With r2SCAN, we obtain for amorphous (Al2O3)0.518(Y2O3)0.3(ZrO2)0.182 (remark: a learned potential made the glass) a static relative permittivity of 14.2.
With r2SCAN with HSE06's shift, we obtain for amorphous Ge8Sb49Se17S26 (at.%) (remark: a learned potential made the glass; this method failed a lab check: Tauc gap, between like materials) a computed Tauc gap of 0.709 eV.
With r2SCAN with HSE06's shift, we obtain for amorphous Si40As29Se31 (at.%) (remark: a learned potential made the glass) an index of refraction (n) for 1550 nm light of 2.862.
With r2SCAN with HSE06's shift, we obtain for amorphous Hf38Al29Lu19Si14 oxide (remark: a learned potential made the glass) a computed Tauc gap of 5.77 eV and an index of refraction (n) for 633 nm light of 1.885.
Calculations on amorphous Hf0.48Zr0.41Sc0.11O1.538N0.271 with r2SCAN (remark: a learned potential made the glass) yield a static relative permittivity of 23.3.
With r2SCAN, we obtain for amorphous Zr0.61Hf0.2Y0.19O0.762N0.762 (remark: a learned potential made the glass) a static relative permittivity of 24.2.
With r2SCAN+rVV10, we obtain for amorphous Si52P26Mg22 oxide (remark: a learned potential made the glass) a mass density of 2.490 g/cc, a Young's modulus of 66.8 GPa, a mean coordination of the cations of 4.19, an average distance between bonded atoms of 1.701 Å and an E_form of -2.80 eV/atom.
Calculations on amorphous SnO2–ZnO (52 mol% SnO2, 48 mol% ZnO) with r2SCAN (remark: a learned potential made the glass) yield a static relative permittivity of 14.0.